First-principles data

LAK on r2SCAN geometries gives a Ga atom (neighbours O at 1.82, 1.83 and 1.83 Å; H at 1.66 Å; nearest metal Ga at 2.84 Å; 1.66 Å from the defect) at an O vacancy holding one H (charge 0; as H on metal; the missing O was bonded to 1 Ga and 2 Zn; nearest metals Zn at 1.9 Å, Ga at 1.9 Å, Zn at 2.2 Å, Ga at 2.8 Å and Zn at 2.9 Å) in amorphous form of InGaZnO4 (remark: a learned potential made the glass; the structure isn't a minimum in HSE06; this form is never the stable one in HSE06) a s-channel spin population in the atom's projector augmented-wave sphere of 0.011 electrons, a l = 1 projected spin population in the atom's PAW augmentation sphere of 0.019 electrons and a spin-up minus spin-down d occupation in the atom's PAW sphere of 0.002 electrons.